{"formula": "monoclinic sodium antimony disulfide", "sg": "C2/c", "case": "negative charge carriers (e⁻)", "xc": "r²SCAN + spin-orbit coupling", "Seebeck coefficient at 600 K (doping 1e+18 per cm³) [μV/K]": -664, "Seebeck coefficient at 600 K (doping 1e+19 per cm³) [μV/K]": -466, "Seebeck coefficient at 600 K (doping 1e+20 per cm³) [μV/K]": -271, "Seebeck coefficient at 600 K (doping 1e+21 per cm³) [μV/K]": -98}
{"formula": "TbIr3B2", "sg": "P6/mmm", "xc": "r²SCAN + spin-orbit coupling", "remark": "The undoped crystal's own electrons and holes change the coefficient by 10 μV/K or more up to 10²¹ per cm³ at 300 K, up to 10²¹ at 600 K and up to 10²¹ at 900 K, and the second set's often at heavier doping and lower temperature too. Those values, of which some even have their sign reversed, hang on the overlap, and on giving electrons and holes the same relaxation time. r2SCAN can close a real gap. In the DFT code and without spin-orbit coupling, HSE06 gives these bands no gap", "undoped Seebeck coefficient with scattering by density of states (300 K) [μV/K]": -9, "undoped Seebeck coefficient with scattering by density of states (600 K) [μV/K]": -15, "undoped Seebeck coefficient with scattering by density of states (900 K) [μV/K]": -21}